Relaxed structures from a DFT study of SiH3SiH2 adsorbed on Si-terminated NbSi2(10-12) precovered with 7.8 CH3O per nm²

They can include metastable forms and reference structures, such as a clean host or a free molecule. Learned potentials proposed many of the starting structures, and made any amorphous part.

A slab (C12H41Nb27O12Si62), relaxed in rev-vdW-DF2 with the first 45 atoms held:
154
Lattice="14.3393 0 0 -4.658 10.7008 0 0 0 25" pbc="T T F"
Si 10.837 1.617 6
Si 6.56 2.243 6.037
Si -0.275 5.184 6
Si 9.787 5.81 6.037
Si 2.952 8.751 6
Si -1.325 9.377 6.037
Si 13.782 0.504 6.487
Si 2.67 4.071 6.487
Si 5.897 7.638 6.487
Nb 8.364 0.541 6.881
Si 4.105 1.081 6.863
Nb 11.592 4.108 6.881
Si 7.332 4.648 6.863
Nb 0.479 7.674 6.881
Si 10.559 8.215 6.863
Nb 0.284 2.986 7.313
Nb 3.511 6.553 7.313
Nb 6.738 10.12 7.313
Nb 1.702 0.082 7.744
Nb 4.929 3.648 7.744
Nb 8.156 7.215 7.744
Si 9.119 3.031 7.763
Si -1.993 6.598 7.763
Si 1.234 10.165 7.763
Si 12.238 1.901 8.138
Si 1.126 5.468 8.138
Si 4.353 9.035 8.138
Si 6.803 2.023 8.588
Si 2.526 2.649 8.626
Si 10.03 5.59 8.588
Si 5.753 6.216 8.626
Si -1.082 9.157 8.588
Si 8.981 9.783 8.626
Si 9.748 0.911 9.076
Si -1.364 4.478 9.076
Si 1.863 8.045 9.076
Nb 4.331 0.947 9.47
Si 0.071 1.487 9.451
Nb 7.558 4.514 9.47
Si 3.298 5.054 9.451
Nb 10.785 8.081 9.47
Si 6.525 8.621 9.451
Nb 10.589 3.393 9.901
Nb -0.523 6.96 9.901
Nb 2.704 10.526 9.901
Nb 12.01 0.493 10.294
Si 5.085 3.453 10.325
Nb 0.905 4.067 10.318
Si 8.328 7.003 10.329
Nb 4.127 7.622 10.289
Si -2.791 10.553 10.292
Si 8.226 2.292 10.692
Si 11.457 5.852 10.738
Si 0.34 9.412 10.676
Si 9.127 9.545 11.235
Si 4.933 10.179 11.242
Si 2.716 2.469 11.32
Si 12.822 3.041 11.255
Si 5.965 6.01 11.251
Si 1.694 6.617 11.25
Si 5.728 1.386 11.705
Si -2.183 8.444 11.682
Si 8.92 4.94 11.778
Nb 0.325 1.374 11.979
Nb 3.525 4.981 11.985
Nb 6.726 8.487 11.987
Si 10.432 1.859 12.091
Si 2.555 9.012 12.099
Si -0.719 5.47 12.166
Nb 3.37 0.18 12.335
Nb 6.579 3.788 12.415
Nb 9.853 7.318 12.42
Si 12.056 0.255 12.921
Nb 7.975 0.832 12.856
Nb 11.214 4.394 12.892
Si 4.169 7.45 12.922
Nb 0.039 8.046 12.865
Si 0.954 3.898 12.953
Si -3.626 9.868 13.115
Si 4.213 2.818 13.277
Si 8.894 3.135 13.434
Si 7.533 6.504 13.379
Si 1.019 10.327 13.4
Si -2.19 6.746 13.759
Si 13.435 1.768 14.122
Si 2.227 5.611 14.103
Si 5.502 9.037 14.123
O 6.807 5.182 14.248
H 3.258 0.264 14.276
O 12.483 3.164 14.536
O 8.84 6.934 14.514
O 1.284 7.031 14.51
O 4.594 10.479 14.524
O 6.548 0.445 14.622
H -3.038 9.35 14.633
Si -1.34 9.365 14.62
O 9.687 3.872 14.76
O 4.101 2.571 14.937
H 8.231 8.873 14.998
H 2.345 8.72 15.124
H 10.472 1.354 15.168
H 5.038 5.778 15.187
H 2.059 2.833 15.311
C 5.988 5.28 15.428
C 8.774 8.023 15.442
H -1.148 4.854 15.514
O -2.048 7.012 15.475
C 9.735 0.645 15.576
O -0.367 1.199 15.603
C 1.765 7.896 15.565
C 2.946 2.326 15.72
O 2.636 5.17 15.673
H 9.796 8.343 15.676
O 5.881 8.498 15.668
H 2.708 1.251 15.757
C -1.513 3.849 15.757
H 5.763 4.261 15.771
C 6.331 0.79 15.986
H 8.878 1.194 15.984
C 9.09 4.063 16.044
H 6.674 1.824 16.145
H 8.176 3.453 16.125
H 10.696 5.842 16.126
H 0.891 8.285 16.104
H 5.264 0.743 16.223
H 8.817 5.118 16.182
H 6.529 5.847 16.202
H -0.726 3.305 16.295
H 2.41 7.342 16.253
H 10.207 0.057 16.374
H 11.929 3.91 16.385
H 8.254 7.705 16.361
H 7.905 10.551 16.352
C 11.467 6.51 16.522
H 6.893 0.101 16.64
H 0.821 5.724 16.596
C 13.168 0.714 16.672
H 3.142 2.683 16.742
H 4.159 9.052 16.744
H 9.798 3.749 16.828
C 1.724 5.114 16.766
H 4.586 7.317 16.784
C 5.001 8.339 16.77
H 1.408 4.073 16.941
H 10.98 7.345 17.047
Si -1.459 9.602 17
H 12.485 1.491 17.063
H -2.248 5.973 17.255
H -2.897 9.629 17.427
H 13.841 0.397 17.483
H 3.828 0.108 17.623
H 2.234 5.479 17.673
H -0.826 8.419 17.668
H 5.571 8.501 17.7

A slab (C12H41Nb27O12Si62), relaxed in rev-vdW-DF2 with the first 45 atoms held:
154
Lattice="14.3393 0 0 -4.658 10.7008 0 0 0 25" pbc="T T F"
Si 10.837 1.617 6
Si 6.56 2.243 6.037
Si -0.275 5.184 6
Si 9.787 5.81 6.037
Si 2.952 8.751 6
Si -1.325 9.377 6.037
Si 13.782 0.504 6.487
Si 2.67 4.071 6.487
Si 5.897 7.638 6.487
Nb 8.364 0.541 6.881
Si 4.105 1.081 6.863
Nb 11.592 4.108 6.881
Si 7.332 4.648 6.863
Nb 0.479 7.674 6.881
Si 10.559 8.215 6.863
Nb 0.284 2.986 7.313
Nb 3.511 6.553 7.313
Nb 6.738 10.12 7.313
Nb 1.702 0.082 7.744
Nb 4.929 3.648 7.744
Nb 8.156 7.215 7.744
Si 9.119 3.031 7.763
Si -1.993 6.598 7.763
Si 1.234 10.165 7.763
Si 12.238 1.901 8.138
Si 1.126 5.468 8.138
Si 4.353 9.035 8.138
Si 6.803 2.023 8.588
Si 2.526 2.649 8.626
Si 10.03 5.59 8.588
Si 5.753 6.216 8.626
Si -1.082 9.157 8.588
Si 8.981 9.783 8.626
Si 9.748 0.911 9.076
Si -1.364 4.478 9.076
Si 1.863 8.045 9.076
Nb 4.331 0.947 9.47
Si 0.071 1.487 9.451
Nb 7.558 4.514 9.47
Si 3.298 5.054 9.451
Nb 10.785 8.081 9.47
Si 6.525 8.621 9.451
Nb 10.589 3.393 9.901
Nb -0.523 6.96 9.901
Nb 2.704 10.526 9.901
Nb 12.015 0.501 10.308
Si 5.081 3.417 10.319
Nb 0.892 4.065 10.29
Si 8.317 7.003 10.327
Nb 4.137 7.628 10.315
Si -2.784 10.579 10.326
Si 8.228 2.285 10.709
Si 11.444 5.848 10.698
Si 0.338 9.416 10.71
Si 2.69 2.426 11.221
Si 12.806 3.057 11.246
Si 1.702 6.611 11.237
Si 9.189 9.582 11.23
Si 5.942 6.021 11.344
Si 4.923 10.186 11.251
Si 5.726 1.327 11.719
Si -2.149 8.481 11.727
Si 8.925 4.914 11.765
Nb 0.283 1.4 11.979
Nb 3.516 4.925 11.964
Nb 6.775 8.554 11.961
Si 10.402 1.891 12.117
Si -0.691 5.426 12.092
Si 2.519 9.01 12.109
Nb 6.565 3.748 12.394
Nb 9.824 7.362 12.396
Nb 3.369 0.219 12.464
Nb 7.974 0.809 12.88
Si 0.971 3.888 12.931
Nb 11.184 4.393 12.878
Si 4.176 7.429 12.949
Nb 0.094 7.945 12.877
Si 12.068 0.358 12.953
Si -3.625 9.954 13.135
Si 4.252 2.795 13.222
Si 7.483 6.426 13.251
Si -2.242 6.708 13.438
Si 8.835 3.155 13.507
Si 0.958 10.29 13.513
Si 13.436 1.968 14.131
Si 2.341 5.473 14.12
Si 5.535 9.036 14.099
O 10.154 8.778 14.263
O 5.544 3.127 14.367
O 12.473 3.382 14.539
O 1.334 6.861 14.521
O 4.55 10.43 14.508
O -1.385 7.578 14.641
O 6.54 0.419 14.695
O 9.719 4.059 14.698
O 7.078 5.944 14.811
Si 2.945 1.023 15.004
H 2.123 2.292 15.069
H -0.562 4.923 15.088
H 2.576 8.389 15.206
H 8.283 8.94 15.165
H 10.566 1.114 15.258
C 9.346 9.038 15.423
C -1.337 4.284 15.539
C 9.667 0.569 15.586
O 2.832 5.017 15.647
C 1.773 7.736 15.583
O -0.455 1.5 15.685
C 5.599 3.665 15.689
H 5.286 4.715 15.696
H 8.921 6.207 15.749
O 5.991 8.593 15.65
H 8.868 1.279 15.818
H 4.17 1.499 15.753
H 9.564 10.045 15.781
H 12.176 4.905 15.903
H 0.918 8.343 15.897
H 6.645 3.589 16.027
C 7.842 6.2 15.976
C 6.547 0.287 16.116
C 9.875 3.766 16.084
C -1.532 7.609 16.054
H 10.65 3.006 16.241
H 4.714 7.046 16.236
H 9.614 8.306 16.196
H -2.578 7.394 16.327
H 4.949 3.073 16.35
H -0.894 3.723 16.372
H 2.153 7.155 16.435
H 7.565 7.17 16.41
H -1.27 8.614 16.413
H 2.675 10.287 16.435
H 8.921 3.41 16.503
H 1.576 3.613 16.535
H -0.868 6.872 16.534
H 0.911 10.63 16.466
H 5.251 10.669 16.475
H 12.441 0.311 16.621
H 6.736 1.275 16.56
H 10.162 4.689 16.61
C 5.119 8.003 16.607
C 2.011 4.605 16.735
H 7.635 5.406 16.712
C 13.01 1.243 16.779
H 12.29 2.063 16.94
H 1.192 5.321 16.933
H 4.274 8.671 16.857
Si 2.353 0.269 17.182
H 5.694 7.817 17.528
H -3.403 10.008 17.525
H 2.646 4.539 17.632
H 13.624 1.137 17.686
H -1.079 10.377 17.829
H 2.061 1.517 17.968

A slab (C12H41Nb27O12Si62), relaxed in rev-vdW-DF2 with the first 45 atoms held:
154
Lattice="14.3393 0 0 -4.658 10.7008 0 0 0 25" pbc="T T F"
Si 10.837 1.617 6
Si 6.56 2.243 6.037
Si -0.275 5.184 6
Si 9.787 5.81 6.037
Si 2.952 8.751 6
Si -1.325 9.377 6.037
Si 13.782 0.504 6.487
Si 2.67 4.071 6.487
Si 5.897 7.638 6.487
Nb 8.364 0.541 6.881
Si 4.105 1.081 6.863
Nb 11.592 4.108 6.881
Si 7.332 4.648 6.863
Nb 0.479 7.674 6.881
Si 10.559 8.215 6.863
Nb 0.284 2.986 7.313
Nb 3.511 6.553 7.313
Nb 6.738 10.12 7.313
Nb 1.702 0.082 7.744
Nb 4.929 3.648 7.744
Nb 8.156 7.215 7.744
Si 9.119 3.031 7.763
Si -1.993 6.598 7.763
Si 1.234 10.165 7.763
Si 12.238 1.901 8.138
Si 1.126 5.468 8.138
Si 4.353 9.035 8.138
Si 6.803 2.023 8.588
Si 2.526 2.649 8.626
Si 10.03 5.59 8.588
Si 5.753 6.216 8.626
Si -1.082 9.157 8.588
Si 8.981 9.783 8.626
Si 9.748 0.911 9.076
Si -1.364 4.478 9.076
Si 1.863 8.045 9.076
Nb 4.331 0.947 9.47
Si 0.071 1.487 9.451
Nb 7.558 4.514 9.47
Si 3.298 5.054 9.451
Nb 10.785 8.081 9.47
Si 6.525 8.621 9.451
Nb 10.589 3.393 9.901
Nb -0.523 6.96 9.901
Nb 2.704 10.526 9.901
Nb 12.017 0.497 10.293
Si 5.082 3.446 10.327
Nb 0.908 4.066 10.312
Si 8.332 6.995 10.327
Nb 4.137 7.631 10.302
Si -2.782 10.564 10.316
Si 8.223 2.288 10.687
Si 11.46 5.859 10.72
Si 0.337 9.416 10.685
Si 5.955 6.009 11.234
Si 1.699 6.62 11.247
Si 9.169 9.55 11.209
Si 4.936 10.189 11.24
Si 2.715 2.449 11.338
Si 12.816 3.059 11.257
Si 5.722 1.383 11.716
Si 8.958 4.91 11.727
Si -2.193 8.461 11.743
Nb 0.295 1.385 11.989
Nb 3.531 4.986 11.977
Nb 6.749 8.522 11.981
Si 10.427 1.882 12.088
Si -0.717 5.469 12.143
Si 2.573 9.022 12.102
Nb 3.374 0.155 12.415
Nb 6.586 3.792 12.406
Nb 9.832 7.322 12.426
Si 12.056 0.317 12.912
Nb 7.985 0.838 12.857
Si 0.958 3.911 12.938
Nb 11.2 4.418 12.886
Si 4.192 7.467 12.942
Nb 0.064 8.048 12.866
Si 7.457 6.364 13.149
Si -3.714 9.916 13.126
Si 4.2 2.851 13.287
Si 8.884 3.143 13.441
Si 1.054 10.335 13.401
Si -2.147 6.761 13.714
Si 13.431 1.854 14.134
Si 2.284 5.571 14.111
Si 5.53 9.062 14.122
O 9.921 8.734 14.208
O 6.877 5.174 14.288
H 3.464 0.212 14.388
O 1.363 7.004 14.488
O 4.633 10.501 14.525
O 6.609 0.413 14.646
O 12.501 3.265 14.555
O 9.713 3.93 14.717
Si -1.157 9.335 14.834
O 3.995 2.608 14.931
H 10.426 1.448 15.129
H 8.236 9.61 15.061
H -0.778 4.931 15.232
H 5.102 5.87 15.151
H 2.077 8.815 15.242
H 1.959 2.842 15.344
C 9.074 8.96 15.34
H -2.581 9.379 15.334
C 6.032 5.359 15.437
O -2.018 6.941 15.425
C 9.793 0.664 15.569
H 2.603 1.218 15.642
O -0.434 1.297 15.644
C -1.315 4.068 15.639
C 1.838 7.804 15.594
H 6.653 2.181 15.709
C 2.843 2.291 15.694
O 2.699 5.127 15.673
H 8.672 7.991 15.665
O 5.991 8.542 15.652
H 5.772 4.366 15.829
H 10.346 6.443 15.847
C 6.353 1.133 15.857
H 2.74 7.359 16.026
H 5.287 1.113 16.102
H 8.937 1.115 16.085
C 9.251 4.1 16.055
H 9.668 9.429 16.139
H 8.849 5.114 16.2
H 6.573 5.953 16.19
H 10.392 0.091 16.289
H 8.451 3.375 16.272
H -0.621 3.484 16.255
H 12.182 4.405 16.252
C 11.256 6.813 16.344
H 1.051 7.843 16.357
H 0.894 5.646 16.636
H 6.934 0.671 16.67
H 3.054 2.554 16.742
H 4.259 9.073 16.729
C 13.104 1.183 16.813
H 12.226 1.85 16.791
H 10.086 3.933 16.753
C 1.86 5.15 16.822
H -3.299 7.797 16.79
C 5.154 8.431 16.796
H 12.742 0.148 16.927
H 4.821 7.387 16.922
Si -0.6 9.623 17.143
H 1.659 4.12 17.154
H 11.538 6.125 17.16
H 2.376 5.684 17.638
H 0.814 9.782 17.614
H -0.619 1.438 17.69
H 5.732 8.724 17.688
H 3.273 0.039 17.768
H -1.082 8.356 17.787

A slab (C12H41Nb27O12Si62), relaxed in rev-vdW-DF2 with the first 45 atoms held:
154
Lattice="14.3393 0 0 -4.658 10.7008 0 0 0 25" pbc="T T F"
Si 10.837 1.617 6
Si 6.56 2.243 6.037
Si -0.275 5.184 6
Si 9.787 5.81 6.037
Si 2.952 8.751 6
Si -1.325 9.377 6.037
Si 13.782 0.504 6.487
Si 2.67 4.071 6.487
Si 5.897 7.638 6.487
Nb 8.364 0.541 6.881
Si 4.105 1.081 6.863
Nb 11.592 4.108 6.881
Si 7.332 4.648 6.863
Nb 0.479 7.674 6.881
Si 10.559 8.215 6.863
Nb 0.284 2.986 7.313
Nb 3.511 6.553 7.313
Nb 6.738 10.12 7.313
Nb 1.702 0.082 7.744
Nb 4.929 3.648 7.744
Nb 8.156 7.215 7.744
Si 9.119 3.031 7.763
Si -1.993 6.598 7.763
Si 1.234 10.165 7.763
Si 12.238 1.901 8.138
Si 1.126 5.468 8.138
Si 4.353 9.035 8.138
Si 6.803 2.023 8.588
Si 2.526 2.649 8.626
Si 10.03 5.59 8.588
Si 5.753 6.216 8.626
Si -1.082 9.157 8.588
Si 8.981 9.783 8.626
Si 9.748 0.911 9.076
Si -1.364 4.478 9.076
Si 1.863 8.045 9.076
Nb 4.331 0.947 9.47
Si 0.071 1.487 9.451
Nb 7.558 4.514 9.47
Si 3.298 5.054 9.451
Nb 10.785 8.081 9.47
Si 6.525 8.621 9.451
Nb 10.589 3.393 9.901
Nb -0.523 6.96 9.901
Nb 2.704 10.526 9.901
Nb 12.015 0.502 10.312
Si 5.105 3.439 10.333
Nb 0.895 4.062 10.295
Si 8.309 6.993 10.3
Nb 4.13 7.626 10.296
Si -2.802 10.59 10.322
Si 8.233 2.286 10.744
Si 11.446 5.842 10.705
Si 0.347 9.423 10.69
Si 2.739 2.451 11.235
Si 5.926 5.975 11.231
Si 1.705 6.609 11.242
Si 12.794 3.055 11.266
Si 9.171 9.598 11.313
Si 4.937 10.168 11.266
Si 8.943 4.882 11.637
Si -2.146 8.54 11.698
Si 5.714 1.378 11.764
Nb 0.302 1.416 11.98
Nb 3.509 4.923 11.984
Nb 6.782 8.495 11.982
Si -0.637 5.445 12.112
Si 2.555 9.007 12.091
Si 10.387 1.89 12.166
Nb 3.374 0.24 12.395
Nb 6.656 3.764 12.443
Nb 9.815 7.319 12.383
Si 12.059 0.295 12.93
Nb 7.989 0.835 12.899
Si 0.965 3.864 12.938
Si 4.142 7.374 12.911
Nb 0.1 7.964 12.86
Nb 11.159 4.497 12.964
Si 7.458 6.269 13.153
Si -3.622 9.973 13.262
Si 4.287 2.917 13.361
Si -2.187 6.784 13.368
Si 1.013 10.267 13.43
Si 8.937 3.188 13.798
Si 13.357 1.934 14.115
Si 2.28 5.475 14.121
O 3.552 1.619 14.247
Si 5.549 8.772 14.16
H 9.9 7.422 14.322
O 5.623 3.301 14.481
O 12.439 3.369 14.539
Si 9.392 5.833 14.534
O 1.362 6.917 14.528
O -1.371 7.553 14.644
O 6.486 0.309 14.737
H 10.961 5.277 14.716
O 4.712 10.214 14.653
O -3.473 9.822 14.923
H 5.057 5.248 15.015
H 2.635 8.469 15.136
H -0.926 5.094 15.186
H 1.817 2.166 15.269
H 10.236 1.25 15.415
C 5.585 4.376 15.432
C 2.808 1.734 15.472
O 9.155 3.282 15.522
C -1.387 4.193 15.614
C 1.865 7.803 15.556
O 6.051 8.083 15.606
H 8.92 9.408 15.588
C 10.096 0.202 15.699
O -0.56 1.437 15.659
H 6.618 4.668 15.656
O 2.697 4.963 15.666
H 6.426 10.446 15.847
H 2.666 0.723 15.877
H 1.024 8.402 15.925
C 9.972 9.392 15.923
C 5.926 0.479 16.043
H 8.012 1.629 16.044
C -1.501 7.622 16.058
H 0.32 10.624 16.114
H 5.73 1.543 16.229
H 3.366 2.368 16.177
H -0.624 3.649 16.178
H 10.214 8.363 16.224
H 5.069 4.046 16.349
H 12.116 4.464 16.276
H -2.419 7.109 16.379
H 2.301 7.228 16.384
H -1.55 8.68 16.358
C 8.358 2.578 16.466
H -0.64 7.132 16.538
H 9.536 0.132 16.645
H 4.67 6.884 16.603
H 12.039 1.987 16.714
H 0.965 5.466 16.748
C 5.235 7.822 16.742
H 6.631 0.087 16.795
C 12.986 1.438 16.838
H 7.483 3.168 16.769
C 1.857 4.82 16.798
H -4.254 10.044 16.803
H 1.518 3.774 16.892
Si 8.991 6.092 16.86
H 4.515 8.636 16.935
H 12.756 0.401 17.131
H 8.441 7.434 17.221
H 8.969 2.378 17.362
H 8.008 5.107 17.396
H 5.893 7.717 17.619
H -0.782 1.906 17.658
H 2.432 5.083 17.702
H 10.254 5.897 17.657

A slab (C12H41Nb27O12Si62), relaxed in rev-vdW-DF2 with the first 45 atoms held:
154
Lattice="14.3393 0 0 -4.658 10.7008 0 0 0 25" pbc="T T F"
Si 10.837 1.617 6
Si 6.56 2.243 6.037
Si -0.275 5.184 6
Si 9.787 5.81 6.037
Si 2.952 8.751 6
Si -1.325 9.377 6.037
Si 13.782 0.504 6.487
Si 2.67 4.071 6.487
Si 5.897 7.638 6.487
Nb 8.364 0.541 6.881
Si 4.105 1.081 6.863
Nb 11.592 4.108 6.881
Si 7.332 4.648 6.863
Nb 0.479 7.674 6.881
Si 10.559 8.215 6.863
Nb 0.284 2.986 7.313
Nb 3.511 6.553 7.313
Nb 6.738 10.12 7.313
Nb 1.702 0.082 7.744
Nb 4.929 3.648 7.744
Nb 8.156 7.215 7.744
Si 9.119 3.031 7.763
Si -1.993 6.598 7.763
Si 1.234 10.165 7.763
Si 12.238 1.901 8.138
Si 1.126 5.468 8.138
Si 4.353 9.035 8.138
Si 6.803 2.023 8.588
Si 2.526 2.649 8.626
Si 10.03 5.59 8.588
Si 5.753 6.216 8.626
Si -1.082 9.157 8.588
Si 8.981 9.783 8.626
Si 9.748 0.911 9.076
Si -1.364 4.478 9.076
Si 1.863 8.045 9.076
Nb 4.331 0.947 9.47
Si 0.071 1.487 9.451
Nb 7.558 4.514 9.47
Si 3.298 5.054 9.451
Nb 10.785 8.081 9.47
Si 6.525 8.621 9.451
Nb 10.589 3.393 9.901
Nb -0.523 6.96 9.901
Nb 2.704 10.526 9.901
Nb 12.014 0.493 10.335
Si 5.063 3.459 10.346
Nb 0.904 4.084 10.299
Si 8.32 7.001 10.32
Nb 4.109 7.612 10.277
Si -2.813 10.583 10.308
Si 8.207 2.288 10.711
Si 11.439 5.833 10.698
Si 0.299 9.41 10.735
Si 5.963 5.985 11.181
Si 1.702 6.654 11.196
Si 9.199 9.538 11.241
Si 4.947 10.257 11.23
Si 2.734 2.485 11.28
Si 12.852 3.023 11.289
Si 8.97 4.844 11.68
Si -2.099 8.524 11.698
Si 5.661 1.357 11.751
Nb 0.333 1.317 11.957
Nb 3.509 5.016 11.986
Si 2.461 9.035 12.046
Si 10.415 1.884 12.119
Si -0.655 5.391 12.085
Nb 6.736 8.586 12.055
Nb 3.328 0.263 12.415
Nb 9.824 7.265 12.445
Nb 6.607 3.772 12.458
Nb 7.934 0.85 12.835
Si 4.399 7.86 12.791
Si 1.033 3.612 12.902
Nb 0.136 7.937 12.927
Si 12.232 0.468 12.962
Nb 11.205 4.444 12.967
Si 7.393 6.397 13.173
Si 4.245 2.928 13.296
Si -3.684 9.816 13.277
Si -2.201 6.776 13.403
Si 8.903 3.187 13.664
Si 1.358 5.735 13.748
O 3.969 6.479 13.739
Si 1.053 10.507 13.789
H 6.01 3.652 14.226
Si 5.776 9.577 14.217
H 9.732 7.463 14.305
H 11.873 5.449 14.404
O 4.174 0.344 14.484
Si 9.552 5.683 14.547
O 4.436 10.61 14.562
O -1.425 7.593 14.695
O 0.98 9.006 14.719
Si 7.37 4.703 14.763
O 3.766 2.939 14.934
O 12.054 3.158 14.921
O -3.702 9.992 14.938
Si 12.497 1.515 15.004
C 4.398 6.233 15.087
H 5.483 6.37 15.15
H 1.407 1.913 15.295
H 4.13 5.201 15.321
H 2.964 8.786 15.321
O 1.464 5.807 15.427
H 7.714 7.905 15.497
H 0.372 3.304 15.701
C 1.946 8.731 15.736
O 5.876 8.879 15.729
H -1.354 9.58 15.667
H 7.642 0.571 15.849
H 3.904 6.932 15.773
C -0.984 10.602 15.753
C 8.73 0.427 15.865
H 5.461 2.111 15.863
H 10.077 8.246 15.934
H 2.851 0.566 16.036
O 11.444 0.762 16.049
O -0.507 1.447 15.957
H 9.214 1.401 16.013
C 0.632 2.274 15.988
H 9.852 5.945 16.009
H -0.762 6.101 16.005
C -1.234 7.092 16.025
C 4.591 2.756 16.074
H 1.757 7.725 16.119
C -4.028 9.307 16.117
C 11.748 3.677 16.239
H 6.873 4.72 16.174
H 11.931 4.753 16.242
H 2.386 4.149 16.299
C 6.991 8.194 16.277
H 4.97 3.724 16.443
H 10.687 3.495 16.475
H -2.208 7.049 16.537
H 1.847 9.475 16.543
H -0.179 10.656 16.503
C 1.881 5.084 16.571
H -0.569 7.785 16.558
H 9.45 9.796 16.595
H 4.37 10.417 16.646
H 6.637 7.286 16.79
H -3.174 9.361 16.818
H 3.992 2.298 16.878
H 1.025 2.271 17.021
H 12.389 3.199 16.994
H 7.503 8.834 17.012
H 1.005 4.859 17.203
H 2.573 5.709 17.163
C 11.501 0.69 17.467
H 12.542 0.701 17.826
H 6.353 10.459 17.783
H 10.956 1.535 17.922
